DFT results

With r2SCAN meta-GGA, we obtain for the (100) surface plane of triclinic trizinc diantimonide (Zn3Sb2) in #2 (t_film = 4.2 Å) an ionization energy of 4.57 eV.

Calculations on the (001) surface of Cs2AgCl in Cmcm (14.6 Å film) with HSE06 hybrid DFT yield an ionization energy of 1.83 eV.

With r2SCAN+SOC, we obtain for the (11-20) surface plane of rhombohedral In5N2PAs2 in #160 (t_film = 3.9 Å) an ionization energy of 5.44 eV.

With HSE06 hybrid DFT, we obtain for the (010) surface plane of monoclinic GaAlTe3 in #9 (t_film = 18.9 Å) an ionization energy of 5.42 eV.